Calculated properties

formula & symmetry & case & functional & result \\
\hline
CuCrO2 & No. 63 & - & DFT-PBEsol & unit-cell edge length a 2.958 angstrom; lattice constant b 4.923 angstrom; unit-cell edge length c 11.49 angstrom \\
AgCu2O4 & No. 15 & fluorine incorporated on the oxygen sublattice, substituted fraction x = 1/16 & DFT-r2SCAN & unit-cell edge length a 7.860 angstrom; lattice constant b 10.03 angstrom; unit-cell edge length c 5.509 angstrom; ⟨d_NN⟩ (dopant site, 3-fold coordination) 2.050 angstrom; change in cell volume per atom 1.035 % \\